Compound, Symmetry, System, Method, Remark, Trap level Et − Ev (+/0) [eV], ∂(ε(+1/0) − E_VBM)/∂P [meV/GPa], "Shift per unit pressure of the (+1/0) trap depth measured from the conduction band edge, EC − ET [meV/GPa]"
wurtzite GaN, P63mc, "Fe on Ga's site next to Sn on Ga's site, in its lowest form at each charge", DD-r2SCAN, its two charges lie on unlike sites or axes; not checked against measurements, 2.60, 9, 29
Cu2O, Pn-3m, "Zn on Cu's site next to Zn on Cu's site, in its lowest form at each charge", HSEsol, not checked against measurements, 0.79, -6, 29